First-principles data

HSE06-D3(BJ)//r2SCAN+rVV10 predicts that the etch step Cl(g) → Cl (on its neighbour Si), with the surface's Si-Si parted (the first reaction of Cl• near the C-Si back bond of (*Si)2CCl2; once the site has reacted with 1 Cl2; C in place of the reacting Si atom) on Si(100)-(2×1):Cl with one Cl on each dimer atom (1.18 nm² cell) (remark: not checked against measurements; includes the strain of a crowded layer; the path was followed in a higher electronic state; without the halogen atom's spin-orbit coupling) has a reaction energy from the separated reactants to the product of -1.59 eV.
rev-vdW-DF2 predicts that the reaction CHCHO* → C2H2* + O* on Rh(100) (remark: not checked against measurements) has a ΔrE for separately adsorbed species of -0.36 eV.
optB88-vdW//rev-vdW-DF2 gives the reaction Co(CH₃C(O)CHC(CH₂)O)(acac)2* → Co(acac)2* + CH₃C(O)CHC(CH₂)O* on Co(0001) (acac: acetylacetonate) (remark: this method puts whole depositions too far uphill) a ΔrE for separately adsorbed species of -0.22 eV.
r2SCAN+rVV10//rev-vdW-DF2 predicts that the surface step HCOOH* + F* → HCOO* + HF* on an Ru(0001) slab carrying 11.8 preadsorbed F atoms per nm² (1.02 nm² cell) (remark: not checked against measurements; an adsorbed state may be short-lived) has a ΔrE for separately adsorbed species of -0.44 eV.
r2SCAN on r2SCAN+rVV10 geometries gives the reaction B-C + CH3OH → B-OCH3 + H-C of one molecule with one B-C bond in a-SiBCN containing 8 at.% H (Si₂₈B₂₄N₅₄C₈H₁₀ cell) (at one 1.6 Å bond picked as typical, with the attacked B bonded to 2 N and 1 C, and the leaving C to 4 B at angles of 108°, 118° and 119° to the bond) (remark: the same calculation in r2SCAN+rVV10 missed its lab check on reaction energies; the glass is a bond-switching model; this glass's gap and easiest reactions may be those of defects) an overall reaction energy from the free gas molecule and guest-free glass to the product (negative if downhill) of 1.10 eV.
optB88-vdW//rev-vdW-DF2 gives the reaction SiOC(CH3)(CHC(CH3)(O))* → acac* + Si* on Pt(111) (acac: acetylacetonate) (remark: not checked against measurements) a ΔrE for separately adsorbed species of 0.70 eV.
r2SCAN+rVV10//rev-vdW-DF2 predicts that the reaction Al(CH3CH(CH2)CH3)F2* → Al(CH3CH(CH2)CH3)F* + F* on Al-terminated D023-ZrAl3(110) (remark: this method puts whole depositions too far uphill) has a ΔrE for separately adsorbed species of 0.30 eV.
rev-vdW-DF2//r2SCAN+rVV10 predicts that the reaction C(CH3)3* → H* + CH2C(CH3)2(g) (β-hydride elimination; the group's β H atom goes to the As atom that bore the alkyl) at two atoms of one trimer (As-C(CH3)3 and bare As) on otherwise clean GaAs(111)B-2×2 (1.66 nm² cell) (remark: not checked against measurements; other bonds change too; the initial surface has a lower form) has a ΔE_rxn (separated products) of 0.97 eV and a ΔE_rxn (adsorbed products, before desorption) of 0.67 eV.
r2SCAN+rVV10 predicts that the etch step (*Ge)GeH3 + *Ge-H → *Ge + *Ge + GeH4(g) (GeH4 leaving, with a neighbour's H; once the site has reacted with 2 H2) on H-terminated Ge(100)-(2×1) (one H per dimer atom) (1.28 nm² cell) (remark: this method missed its lab check on desorption; may include the relief of strain in an etched pit) has a ΔE_rxn (to separated products) of 1.38 eV and an energy required to desorb the volatile reaction product of 0.27 eV.
RPBE//rev-vdW-DF2 predicts that CH₃C(O)₂CHC(CH)O(ads) → CH₃C(O)₂CHC(C)O(ads) + H(ads) on the Ir(100) surface (remark: not checked against measurements) has a ΔrE for separately adsorbed species of -0.16 eV.
optB88-vdW//rev-vdW-DF2 predicts that the reaction Ni(CH3N(CH3)CH2CHN(CH3)CH3)* → Ni* + CH3N(CH3)CH2CHN(CH3)CH3* on Ni/Si-terminated NiSi(010) (axes b < a < c) (remark: this method puts whole depositions too far uphill) has a ΔrE for separately adsorbed species of 0.06 eV.
r2SCAN+rVV10//rev-vdW-DF2 predicts that EtCp elimination from Al(N(CH₃)₂)2(EtCp)* to Al(N(CH₃)₂)2* + EtCp* on the Al-terminated Ni₂Al₃(101̄1) slab (remark: this method puts whole depositions too far uphill; an adsorbate's ring lies on the surface, and has nearly left its metal) has a ΔrE for separately adsorbed species of -0.40 eV.
rev-vdW-DF2 predicts that the reaction Al(dmap)* → Al* + dmap* on Al/Cu-terminated η2-CuAl(001) (axes b < c < a) (dmap: 1-dimethylamino-2-propoxide) (remark: this method puts whole depositions too far uphill) has a ΔrE for separately adsorbed species of 0.28 eV.
RPBE//r2SCAN+rVV10 predicts that the reaction MoF6 → MoF5* + F* (dissociative adsorption) on Cu(111) clean surface (0.88 nm² cell) (remark: not checked against measurements; the path was followed in a higher electronic state) has a reaction energy relative to the separated reactants of 1.54 eV.
r2SCAN+rVV10//rev-vdW-DF2 gives CHCHCHCHC* → CCHCHCHC* + H*, Al/Cu-terminated θ-CuAl₂(101) (remark: not checked against measurements) a ΔrE for separately adsorbed species of 0.19 eV.
optB88-vdW//rev-vdW-DF2 predicts that the reaction Sc(Me-amd)3* → Sc(Me-amd)2* + Me-amd* on Sc/Si-terminated ScSi(010) (axes c < a < b) (Me-amd: N,N'-dimethylacetamidinate) (remark: this method puts whole depositions too far uphill) has a ΔrE for separately adsorbed species of -0.76 eV.